Simulation summary

Compound, Symmetry, System, Method, Theoretical electronic band gap [eV]
CsKTiF6, No. 149, lattice fixed to that of CsKZrF6, rev-vdW-DF2, 4.88
In3AlAs3P, Pmm2, -, HISS, 1.52
Ag2WS4, No. 121, -, HSE06, 1.96
HgTl2F2, I4/mmm, -, PBE0-1/3, 2.46